Computed values

DFT (PBEsol) run on SnGeO4 in Cmmm, No. 65, +1.2% (100) biaxial strain finished: atomic volume = 11 A^3/atom